First-principles data

bare Ta(110) surface, ordered monolayer of the sulfonic acid C4H10O3S (R-SO3H → RSO3* + ½ H2, R = butyl), molecules packed at 4.35 per nm², 1 to a cell; rev-vdW-DF2; number of tail bonds in the gauche conformation: 0 per cell; average number of bonds anchoring the adsorbate to the surface: 3 per molecule; average O(molecule)–Ta(surface) bond distance: 2.27 Å